## IrCu (Pm-3m, No. 221)
LDA results
volume: 12.5 Å³ per atom

## Na2La4Ta2S11O (P1)
r2SCAN results
volume: 22.8 Å³ per atom

## TaIrCoNi (I-4m2, No. 119), on the lattice of TaIrPtNi
MACE-MPA-0 (machine-learned potential) results
lowest optical phonon at the zone centre (negative if imaginary): 88.46 cm⁻¹

## Ga5P2As3 (I-4m2, No. 119)
r2SCAN-L results
volume: 21.9 Å³ per atom

## In3GaBi4 (P-4m2, No. 115)
LDA results
remark: without LO-TO splitting
top optical phonon: 179 cm⁻¹

## Sn2PbSi (P-6m2, No. 187)
LDA results
energy of formation: 0.19 eV per atom

## cubic Na3Sb (Fm-3m), -0.5% uniaxial strain along [001]
LDA results
energy relative to the unstrained cell: 0.023 meV/atom
uniaxial stress, positive in tension: -0.051 GPa

## Ni5As (Cmmm, No. 65)
MACE-MPA-0 (machine-learned potential) results
shear modulus (Hill average): 65.80 GPa
Young's modulus (Hill average): 177.8 GPa
Poisson's ratio (Hill average): 0.351
longitudinal speed of sound in a polycrystal: 5.632 km/s
transverse speed of sound in a polycrystal: 2.700 km/s
elastic Debye temperature: 402.8 K